First-principles data

B3LYP-D4/C-PCM with 12 explicit outer waters run on aqueous [Mg(NH3)(H2O)5]²⁺, octahedral, singlet finished: average bond distance between magnesium and ammine nitrogen = 2.181 Å, mean bond length ⟨Mg–O_w⟩ = 2.113 Å, number of H-bonds donated to outer-shell waters = 9, total number of HBs accepted from the outer solvating waters = 4